Q: What does r2SCAN+rVV10 with HSE06 band edges give for the point defect Te_{Zn} in SeTeZn₂ (space group Cm, #8) (site 2a at 0.24 0 0.75)?
A: The unpaired electrons (charge +2) is 0.00, the unpaired electrons (charge +1) is 1, the unpaired electrons (charge 0) is 0.00, the unpaired electrons (charge -1) is 1 and the unpaired electrons (charge -2) is 0.00.